First-principles data

[HSE06 hybrid DFT] HfVSe4 [P21/c]: magnetic moment per atom = 0.18 Bohr magnetons per atom
[r2SCAN meta-GGA] Li2FeTe2 [P-4m2, tetragonal], (001) in-plane biaxial strain of -1% (remark: not the ground state): magnetic moment per atom = 0.80 Bohr magnetons per atom
[DFT (PBE)] Nd2VCrO6 [P4/mmm, tetragonal], pressurized to 8 GPa: magnetic moment per atom = 1.05 Bohr magnetons per atom
[DFT (PBE)] IrCo3 [Pm-3m, cubic]: magnetic moment per atom = 1.33 Bohr magnetons per atom